{"compound": "Ca3Sb", "space_group": "P42/n", "method": "r2SCAN", "volume [Å3/atom]": 34}